Simulation summary

Fe₃Co (010) (Immm), 4.0 Å film / LDA / magnetic moment: 2.53 μB/atom
Fe (Fm-3m), (001) surface, 9.1 Å film / PBE (remark: doubtful) / magnetic moment: 1.55 μB/atom
Fe3Si (Fm-3m), (110) surface, 9.9 Å film / r2SCAN / magnetic moment: 1.77 μB/atom
MnPS3 (C2/m), sheet, 1 layer / PBE (remark: not the ground state) / magnetic moment: 1.00 μB/atom
CsCrAs₂Te₇ (C2) / HSEsol / magnetic moment: 0.27 μB/atom
W₂MoCrN₄ (Cm) / HSE06 / magnetic moment: 0.36 μB/atom
Co₂Cu₃ (001) (Immm), 18.4 Å film / PBEsol / magnetic moment: 0.68 μB/atom
Heusler FeCo₂Ge (110), 8.0 Å film / PBEsol / magnetic moment: 1.28 μB/atom
La6TiVO12 (P-62m) / WC / magnetic moment: 0.12 μB/atom
Zr₂Ag, (001) surface slab, about 12 Å thick, with Ti for the outermost Zr / r2SCAN / magnetic moment: 0.69 μB/atom
VCo₂Ni (R3̄m) / r2SCAN (remark: doubtful) / magnetic moment: 0.28 μB/atom
CoPt2Ni (Pmmm), (110) surface, 6.5 Å film / PBE / magnetic moment: 0.93 μB/atom
manganese(II) iodide (MnI₂) (P3̄m1), two-dimensional crystal, 1 layer / WC (remark: not the ground state) / magnetic moment: 1.67 μB/atom
Fe₃Ni₅ (P2/m) / LDA (VWN) / magnetic moment: 1.28 μB/atom
CrAsSe₄ (P2/m), two-dimensional crystal, 2 layers / LDA / magnetic moment: 0.30 μB/atom
Pd₂Ni₃ (100) (C2/m), 7.4 Å film / PBEsol / magnetic moment: 0.61 μB/atom